Computed values

Crystal & Symmetry & Case & Functional & Remark & Result \\
\hline
Fe4LaSb12 & Im-3, No. 204 & - & DFT (r2SCAN) & doubtful & density of electronic states g(E) within roughly 0.4 eV on either side of the Fermi level 0.268 states/eV per atom; spin polarization around the Fermi energy -77.81 % \\
TiZrSe2Te2 & P2/m, No. 10 & neutral missing Zr atom (VZr), -0.8% biaxial strain in the (001) plane of the ordered structure, 24-atom supercell & revTPSS & - & density of electronic states g(E) within roughly 0.4 eV on either side of the Fermi level 0.354 states/eV per atom \\
TiWSe4 & P-6m2, No. 187 & neutral missing Se atom (VSe) (next to 3 W), 24-site supercell & GFN1-xTB (tight binding) & doubtful: it relaxed to a cell whose proportions differ from the given one's by over 8% & density of electronic states g(E) within roughly 0.4 eV on either side of the Fermi level 0.583 states/eV per atom \\
Ni3S2 & R32, No. 155 & -3% biaxial strain in the (0001) plane & PW91 & - & density of electronic states g(E) within roughly 0.4 eV on either side of the Fermi level 0.495 states/eV per atom \\